α-cristobalite SiO2(101) with 4.9 single silanols per nm², reaction Ga-O-H* + InMe3 → Ga-O-InMe2* + CH4 (next cycle's ligand exchange; following O-H* + GaMe3 → O-GaMe2* + CH4 and then O-GaMe2* + H2O → O-GaMe(OH)* + CH4 and then O-GaMe(OH)* + H2O → O-Ga(OH)2* + CH4; the grafted Ga is bonded to one O and one OH of the surface), 1.63 nm² cell by transition-state theory on HSE06-D3(BJ)//r²SCAN+rVV10 (remark: r2SCAN+rVV10 missed its lab check on barriers; the reference surface relaxed to a lower form; the starting fragment isn't quite the equation's) -> common logarithm of the rate coefficient in s⁻¹ for reaction from the adsorbed state at T = 100 °C 7.9, common logarithm of the rate coefficient in s⁻¹ for reaction from the adsorbed state at T = 200 °C 9.0, common logarithm of the rate coefficient in s⁻¹ for reaction from the adsorbed state at T = 300 °C 9.7, common logarithm of the rate coefficient in s⁻¹ for reaction from the adsorbed state at T = 400 °C 10.1
Cl/Ge(001)-(2×1), Cl-covered everywhere but the reaction site, reaction SnH4(g) → SnH3* + H* (dissociative adsorption) at the two atoms of one dimer (bare Ge and bare Ge), periodic surface cell, 2.56 nm² by HSE06-D3(BJ)//r²SCAN+rVV10 with a ωB97M-V cluster correction (remark: r2SCAN+rVV10 missed its lab check on barriers) -> forward reaction barrier from the adsorbed state 0.34 eV, ΔE‡ measured from the infinitely separated reactants -0.61 eV, activation energy for the back reaction 1.62 eV
a regular Si-O bond near the interface of HfO2/nitrided SiO2 on Si(001), 1.4 Å into the amorphous SiO2 from interface 2, the first interface of SiO2 with HfO2, total charge 0, reaction: among the atoms of Si-O + a free H atom, a step that breaks Hf-O and Hf-O and forms Hf-O, Hf-O, Hf-O and O-H by RPBE + transition-state theory with a kT/h prefactor (remark: one path at one site in one model; a more direct path may be much lower; the path may cross electronic states; may include a change elsewhere in the stack; not checked against measurements) -> base-10 logarithm of the zero-point-corrected forward rate in s⁻¹ at 125 °C -0.1, base-10 logarithm of the zero-point-corrected forward rate in s⁻¹ at 400 °C 5.5
orthorhombic titanium disilicide (Cmcm, no. 63), He hopping between interstitial positions, [001] direction (fastest transport), He partial pressure 1 bar, extrapolated from infinite dilution, compounds not considered by PBEsol + harmonic transition-state theory on rescaled r²SCAN geometries and vibrations (remark: not checked against measurements; the barrier within one plane is at rougher settings; reaching this path from the most stable site may cost more) -> log₁₀[Φ/(atoms m⁻¹ s⁻¹)] at 100 °C -48.7, log₁₀[Φ/(atoms m⁻¹ s⁻¹)] at 400 °C -20.0, log₁₀[Φ/(atoms m⁻¹ s⁻¹)] at 800 °C -6.7
hydroxyl-covered α-Al$_{2}$O$_{3}$(0001) surface bearing 15.3 bridging OH groups nm⁻², reaction (O)2AlEt* + H2O → (O)2Al(OH)* + C2H6 (co-reactant's ligand exchange; following O-H* + AlEt3 → O-AlEt2* + C2H6 and then O-H* + O-AlEt2* → (O)2AlEt* + C2H6; the grafted Al is bonded to two O and one OH of the surface), periodic surface cell, 1.37 nm² by r²SCAN+rVV10 -> d_Al-O (new bond, final state) 1.73 Å, d_H-O (new bond, final state) 0.97 Å
an In dangling bond (backed by two P and one O) near the interface of HfO2 on In-terminated InP(001), 0.9 Å into the InP from interface 2, the lower cation-terminated (001) face of InP against HfO2, total charge +1, reaction: In-H → bare In + H in a nearby bond by HISS + transition-state theory with a kT/h prefactor (remark: one path at one site in one model; an end point may not be fully relaxed; more than one step, with one saddle converged; the products have a lower arrangement; not checked against measurements) -> log10 k$_{r}$ (s⁻¹, ZPE-corrected, T = 125 °C) 6.4, log10 k$_{r}$ (s⁻¹, ZPE-corrected, T = 400 °C) 9.3
cubic Y2O3 (Ia-3), interstitial Ni by r2SCAN (remark: a lower state may be missing) -> number of unpaired electrons in the +4 charge state 0.0, number of unpaired electrons in the +3 charge state 1, number of unpaired electrons in the +2 charge state 2, number of unpaired electrons in the +1 charge state 1, number of unpaired electrons in the 0 charge state 0.0, number of unpaired electrons in the -1 charge state 1
O diffusion along the Σ11 (113)[1-10] symmetric tilt grain boundary in bcc Mo by r2SCAN (remark: this method missed its lab check) -> energy of O in the substitutional position above its ground-state configuration there 0.64 eV, ΔE(O_i) relative to the most stable O state there 0.00 eV